Calculations on a two-dimensional (2D) nanosheet of SnCuO2 (uniaxially strained in-plane by +1.2%, normal to a shortest lattice vector) with PBE+D3(BJ) yield a uniaxial stress as force per unit width (positive for tension) of 0.646 N/m.